Formula  Symmetry  System  Theory  Remark  Surface energy per unit area [J m⁻²]
PbAs2Te4(201) surface  C2/m  -  r²SCAN+rVV10  -  0.26
Pb2ThZrO6(113) surface  P4bm  -  r2SCAN  -  0.52
L21 AgAuZn2(111) surface  -  -  r2SCAN  -  1.04
BaSnTeO6(2-1-12) surface  P312  -  r2SCAN  -  0.92
Mg3N2(10-10) surface  P63/mmc  -  r2SCAN  -  1.32
CuAuO2(11-1) surface  P21/c  -  r²SCAN+U  -  0.80
Rb2TlP7(001) surface  Cc  -  r²SCAN+rVV10  perhaps lowered by a distortion  0.26
Mg2InSbTe2  R3m  (01-12) surface  r²SCAN+rVV10  -  0.46